Task: estimate the RPBE on r2SCAN geometries result for solute Hf atoms in Mo3Si [Pm-3n, No. 223] (chemical potentials bounded by the elemental phases or spontaneous vacancy formation, competing compounds not considered) (remark: the same calculation in r2SCAN missed its lab check).
Answer: equilibrium activation energy of diffusion by Mo vacancies, from its most stable site (Mo-rich) 4.89 eV and equilibrium activation energy of diffusion by Mo vacancies, from its most stable site (Si-rich) 4.48 eV

Task: estimate the r²SCAN result for dissolved Fe in MoC [P-6m2] (rich limits set by the pure elements or spontaneous vacancies, ignoring other compounds) (remark: this method missed its lab check).
Answer: equilibrium activation energy of diffusion by Mo vacancies, from its most stable site (Mo-rich) 8.57 eV and equilibrium activation energy of diffusion by Mo vacancies, from its most stable site (C-rich) 8.15 eV